- monoclinic WO$_{2}$: PBE0 lattice parameter a 5.539 Å, unit cell dimension b 4.913 Å, unit cell dimension c 5.666 Å, beta 121.03 deg; vs lab value: a = 4.86, c = 2.77 Å (distorted rutile, rutile-type tetragonal cell of distorted structure, on the paper's own axes)